Computed values

Within r2SCAN+rVV10, RbCuTiTe3 (No. 11) is found to have a formation energy from the elements of -0.81 eV atom⁻¹.
Within r2SCAN, LiAgVO4 (No. 74) is found to have a formation energy from the elements of -1.80 eV atom⁻¹.